Calculated properties

O-precovered W(110) (θ = 0.5 ML, threefold hollows, 2×1 structure), reaction MoCl5 → MoCl4* + Cl* at a full inhibitor layer of butanethiol (bound by BuSH → C4H9S* + ½ H2; 5.3 per nm²), less one molecule per cell,, 1.70 nm² cell by rev-vdW-DF2//r2SCAN+rVV10 (remark: not checked against measurements; an unconfirmed saddle; the adsorbed precursor is ionized, so this holds only at about one per cell; the reference layer relaxed to a lower form) -> activation barrier (from the adsorbed state) 0.81 eV
bare (100) face of TiN, inhibitor layer of (dimethylamino)dimethyl(octyl)silane (bound by SiMe2(nOct)(NMe2) → SiC12H28N* + ½ H2), 1.78 nm² cell, 0.6 molecules per nm² by r2SCAN+rVV10 (remark: this layer may not form) -> mean length of the C-Ti bonds to the surface 2.25 Å, mean length of the N-Ti bonds to the surface 2.41 Å, mean Bader charge of a molecule's largest adsorbed fragment -0.66 e, change in the cell's dipole moment from the uninhibited surface (positive if its positive end points outward) 0.23 e Å
chlorinated monoclinic HfO$_{2}$($\bar{1}$11) slab with a terminal Cl density of 2.3 nm⁻² and a bridging Cl density of 6.9 nm⁻², reaction Mo(CO)6 → Mo(CO)5* + CO, 1.31 nm² cell by optB88-vdW//r2SCAN+rVV10 (remark: not checked against measurements; includes the strain of a crowded layer) -> reaction energy (from the separated reactants to the adsorbed products) 0.41 eV, reaction energy (from the separated reactants to the separated products) 0.62 eV, desorption energy of the gaseous product 0.22 eV
amorphous SiO$_{2}$ surface bearing 4.1 OH groups per nm², reaction Mo(CO)6 → Mo(CO)5* + CO at a full inhibitor layer of (dimethylamino)dimethyl(octyl)silane (bound by SiMe2(nOct)(NMe2) + H* → SiC10H23* + C2H7N; 2.8 per nm²), 1.45 nm² cell by rev-vdW-DF2//r2SCAN+rVV10 (remark: not checked against measurements; one patch of a glass that a learned potential made; the slab has a lower form) -> reaction energy (from the separated reactants to the adsorbed products) 2.54 eV
bare Ru(0001), reaction Ru(tmm)(CO)3 → C7H5O3Ru* + H* (by C-H scission; Ru(tmm)(CO)3 = tricarbonyl(trimethylenemethane)ruthenium) at a full inhibitor layer of imidazole (bound by imidazole → C3H3N2* + ½ H2; 4.4 per nm²), 1.57 nm² cell by r2SCAN+rVV10 (remark: the inhibitors move aside, over an unknown barrier) -> Bader charge of the reacting C atom at the transition state -0.36 e, Bader charge of the reacting H atom at the transition state 0.00 e
clean (111) surface of copper, reaction TiI4 → TiI3* + I*, 0.88 nm² cell by RPBE//r2SCAN+rVV10 (remark: not checked against measurements) -> reaction energy (from the separated reactants to the adsorbed products) -0.23 eV